## SrGa4 in I4/mmm, (100) surface, 8.8 Å film
PBE results
remark: doubtful: it includes the strain energy of another functional's geometry
surface energy: 0.57 J/m^2

## Ta2V in I4/mmm, (110) surface, 9.0 Å film
PBEsol results
surface energy: 2.58 J/m^2

## PdNi4(001) in C2/m, 10.6 Å thin film
PET-OMat-S (machine-learned potential) results
surface energy: 2.45 J/m^2

## Mg2CdZnO4 in Cm, (010) surface, 6.7 Å film
r2SCAN results
remark: doubtful: it includes the strain energy of another functional's geometry
surface energy: 1.15 J/m^2

## chalcopyrite CuInSe2 in I-42d, (110) surface, 6.1 Å film
SevenNet-0 (machine-learned potential) results
surface energy: 0.28 J/m^2

## Mg3Ru2(001) in P4132, 3.4 Å thin film
PBE results
remark: doubtful: it includes the strain energy of another functional's geometry
surface energy: 1.55 J/m^2

## CaTa2O6(100) in P42/mnm, 4.9 Å thin film
PET-OMAD-S+D3(BJ) (machine-learned potential) results
surface energy: 1.25 J/m^2

## TaNb in P21/m, (100) surface, 11.2 Å film
PBEsol results
surface energy: 2.77 J/m^2

## ordered In0.5Ga0.5P(11-20) in P3m1, 8.1 Å thin film
PET-OMAD-S (machine-learned potential) results
surface energy: 0.64 J/m^2

## Mo3InTe3(0001) in P63/m, 9.1 Å thin film
PBEsol results
surface energy: 0.95 J/m^2

## HfO2 in Pca21, (100) surface, 10.4 Å film
LDA results
remark: doubtful: it includes the strain energy of another functional's geometry
surface energy: 1.94 J/m^2

## ordered CdS0.6Se0.4(11-20) in R3m, 4.2 Å thin film
SevenNet-l3i5 (machine-learned potential) results
surface energy: 0.25 J/m^2

## In2PAs in P3m1, (11-20) surface, 10.7 Å film
PBE results
surface energy: 0.44 J/m^2

## CoFe in R-3m, (10-10) surface, 5.7 Å film
PBE results
remark: doubtful: it includes the strain energy of another functional's geometry
surface energy: 2.34 J/m^2

## CuAl3(11-20) in R-3m, 4.3 Å thin film
PBE results
surface energy: 1.05 J/m^2

## wurtzite BP(11-20) in P63mc, 6.3 Å thin film
r2SCAN results
surface energy: 1.72 J/m^2

## NiMoP2(11-20) in P63/mmc, 5.0 Å thin film
MACE-MPA-0 (machine-learned potential) results
surface energy: 1.68 J/m^2

## Na2S(001) in Pnma, 8.3 Å thin film
MACE-MPA-0+D3(BJ) (machine-learned potential) results
surface energy: 0.68 J/m^2

## AgAl5(100) in C2/m, 7.1 Å thin film
PBEsol results
surface energy: 0.92 J/m^2

## LaAuGe in P63mc, (11-20) surface, 4.5 Å film
MACE-MPA-0 (machine-learned potential) results
surface energy: 1.02 J/m^2

## cubic PdSe2(001), 9.4 Å thin film
PET-OMat-S (machine-learned potential) results
surface energy: 0.21 J/m^2

## GaNbO4(100) in C2/m, 11.9 Å thin film
LDA results
remark: doubtful: it includes the strain energy of another functional's geometry
surface energy: 1.44 J/m^2

## Sn2Ge2SeTe3 in Cm, (010) surface, 10.8 Å film
LAK results
remark: doubtful: it includes the strain energy of another functional's geometry
surface energy: 0.22 J/m^2

## α-NiS in P63/mmc, (10-10) surface, 9.0 Å film
SevenNet-0 (machine-learned potential) results
surface energy: 0.12 J/m^2

## B3 AlP(110), 5.8 Å thin film
r2SCAN results
remark: doubtful: it includes the strain energy of another functional's geometry
surface energy: 1.11 J/m^2

## MgAg2Al(110) in Fm-3m, 4.6 Å thin film
PBEsol results
remark: doubtful: it includes the strain energy of another functional's geometry
surface energy: 0.93 J/m^2

## PdAu2(001) in Cmcm, 6.2 Å thin film
EAM (force field) results
surface energy: 1.20 J/m^2

## Ge in P63/mmc, (0001) surface, 12.0 Å film
vdW-DF2 results
remark: doubtful: it includes the strain energy of another functional's geometry
surface energy: 0.23 J/m^2
experiment: Ge (Fd-3m): surface energy 1.06 J/m² ({111} implied)

## Ti3MoN2(010) in Imm2, 6.2 Å thin film
r2SCAN results
surface energy: 1.99 J/m^2

## Ti2ZnSn(110) in Pmmm, 4.7 Å thin film
r2SCAN results
surface energy: 1.31 J/m^2

## YAl2N3(110) in Cmc21, 15.0 Å thin film
PBE results
remark: doubtful: it includes the strain energy of another functional's geometry
surface energy: 1.57 J/m^2

## MgCdSe2 in R3m, (11-20) surface, 6.5 Å film
r2SCAN results
surface energy: 0.48 J/m^2